According to r2SCAN on r2SCAN+rVV10 geometries, intact adsorbed CoCp(CO)2 on bare Co(0001) surface (adsorbate coverage of 1.19 per nm²) has a work function with the adsorbate of 4.14 eV.
At the r2SCAN on r2SCAN+rVV10 geometries level, reacted SiH2(NHtBu)2 (split into C8H21N2Si (on O) and H (on Mo)) on Mo(110), with half a layer of O in threefold hollows (2×1) (coverage 0.55 per nm²) (remark: other products may be lower) shows a work function with the adsorbate of 4.15 eV.